Simulation summary

crystal & symmetry & functional & C$_{13}$ [GPa] & C$_{33}$ [GPa] & C$_{44}$ [GPa] & largest single-site spin moment (m$_{max}$) [μ_B] & Poisson's ratio from the Hill-averaged bulk and shear moduli & polycrystalline longitudinal elastic wave velocity v$_{l}$ [km/s] \\
\hline
Mn2PtGe & P4/mmm & HSE12 & 103.1 & 178.8 & 63.45 & 4.391 & 0.319 & 4.165 \\